We ran HISS on P substituting for N (P_N) (site 3 of 4) in C1 N4 V2 W3 (Amm2) (1/20 substitution) and found that its DOS near EF (about ±0.4 eV) is 0.297 states/eV per atom.

When a (11-20) slab of F6 Ni1 Sr1 (R-3m) (7.1 Å thick) is calculated with PBEsol+U, the valence band maximum below the vacuum level is 9.0 eV.

We ran mBEEF on Ba3 O9 Pb1 Zr2 (P-3m1) (remark: doubtful) and found that its hole effective mass (harmonic mean over directions) is 1.334 m₀.

We ran HSE06 on a 2D sheet of ordered WSe₀.₅Te₁.₅ (Cm) (3L) and found that its theoretical VBM–CBM gap is 1.1 eV.

When Ga1 Sn2 Zr5 (C2/c) is calculated with MS1, the DOS near EF (about ±0.4 eV) is 0.915 states/eV per atom.

When C3 Ta2 Ti1 V3 (P3m1) is calculated with HSEsol, the DOS near EF (about ±0.4 eV) is 0.367 states/eV per atom.

When Ti2 V4 W3 (P-3m1) is calculated with r2SCAN, the cell volume per atom is 15 Å3/atom.

When Ag5 Ni2 Pt2 (Immm) is calculated with SevenNet-l3i5 (machine-learned potential), the formation enthalpy is 0.1 eV/atom.

When a (100) slab of Eu1 Hf1 S3 (Pnma) (14.1 Å thick) is calculated with PBEsol, the surface formation energy is 0.7 J m-2.

When Al1 Ga2 Ge1 In3 Sb5 (Fmm2) (middle impurity pair) is calculated with SCAN+rVV10 (remark: doubtful: it includes the strain energy of another functional's geometry), the pair binding energy (negative = bound) is -0.004 eV.

When a neutral O interstitial in Ca6Pt5Au (Immm) (24-atom cell, from the pure elements) is calculated with SevenNet-0 (machine-learned potential), the ΔEf is -1.5 eV.

When Co1 Fe3 Mn1 Ni1 Pd2 (C2/m) is calculated with HISS (remark: doubtful: it includes the strain energy of another functional's geometry), the Fe₄CoPd₂Ni–Mn₄CoPd₂Ni mixing energy (I4/mmm endmembers as reference) is 3.469 meV/atom.

We ran r2SCAN on Cd substituting for Al (12-fold site) in YRhAl5 (P4/mmm) (10% Cd) and found that its lattice parameter along the a axis is 4.307 Å, its c-axis lattice parameter is 6.904 Å, its doped-site bond distance d_avg, averaged over the 12 nearest neighbours is 3.044 Å and its ΔV/V (per-atom volumes) is 1.866 %.

When a (001) slab of Mg1 Nb2 S4 (Pnnm) (6.7 Å thick) is calculated with r2SCAN+rVV10, the electron affinity (EA) is 4.1 eV.

We ran PET-OMat-S (machine-learned potential) on Hf1 N4 Nb2 Zr1 (C2/m) and found that its bulk modulus B is 263 GPa.

When a (110) surface slab of Al2 Ru3 W1 (slab thickness ca. 8 Å, Miller indices {110} in the underlying cubic lattice, Cu substitution at the outermost Al positions) is calculated with HISS, the E_vac − EF is 4.9 eV.

When Cs2 O4 Te1 (I4/mmm) is calculated with r2SCAN (remark: doubtful), the hole effective mass (harmonic mean over directions) is 1.725 m₀.

When a neutral B vacancy in YB2C2 (P4/mbm) (40-atom cell, from the pure elements) is calculated with r2SCAN, the ΔEf is 2.6 eV.

We ran AM05 on a (100) surface slab of Ag1 Ca2 In1 (~10 Å thick ({110} of the parent cubic lattice)) and found that its E_vac − EF is 2.3 eV.

We ran HSE06 on a (110) slab of Ir7 Rh3 (C2/m) (11.0 Å thick) (remark: doubtful: it includes the strain energy of another functional's geometry) and found that its surface formation energy is 3.3 J m-2.

We ran N12-SX on Cu3 Sr1 (R-3m) and found that its DOS near EF (about ±0.2 eV) is 0.313 states/eV per atom and its average Fermi velocity is 8.496 10⁵ m/s.

When Na substituting for Ga (Na_Ga) (site 2 of 2) in hexagonal Ga₂S₃ (1/12 substitution) is calculated with PBEsol, the energy of substitution is 0.6 eV.

When Sn substituting for vanadium (Sn_V) in As1 N1 V2 (P6₃/mmc) (1/16 substitution) is calculated with LDA (remark: doubtful: it includes the strain energy of another functional's geometry), the energy of substitution is 5.8 eV.

When Fe substituting for vanadium (Fe_V) (site 2 of 2) in Ir3 Pt3 V2 (P-6m2) (1/6 substitution) is calculated with MS1 (remark: doubtful: it includes the strain energy of another functional's geometry), the energy of substitution is 1.5 eV.

When the (11-20) surface of HfZrSbAs (P-6m2) (7.7 Å film) is calculated with r2SCAN, the DOS near EF (about ±0.2 eV) is 0.673 states/eV per atom.

When Sc2TaNbGe2 (P-4m2) is calculated with r2SCAN+SOC (remark: doubtful: it includes the strain energy of another functional's geometry), the formation enthalpy is -0.7 eV/atom.

When the (100) surface of CaPt2GaSi (P4/nmm) (6.2 Å film) is calculated with PBEsol, the DOS near EF (about ±0.2 eV) is 0.441 states/eV per atom.

We ran r2SCAN on Au3 Mg1 Zn4 (C2/m) and found that its formation enthalpy is -0.3 eV/atom.

When Pt7 S8 Sb1 (C2) (closely spaced impurity pair) is calculated with PET-OMat-S (machine-learned potential), the pair binding energy (negative = bound) is -0.369 eV.

When Mo1 O4 P1 (Cmcm) is calculated with SCAN (remark: not the ground state), the max. atomic spin moment ms is 2.568 Bohr magnetons.

When a (101) slab of Eu1 F1 Sb1 Zn1 (P4/nmm) (7.7 Å thick) is calculated with r2SCAN, the net magnetic moment μ is 1.8 μ_B/atom.

When a (11-20) slab of Hf1 N3 Nb1 Ti1 (P3m1) (6.2 Å thick) is calculated with BLYP, the E_vac − EF is 2.7 eV.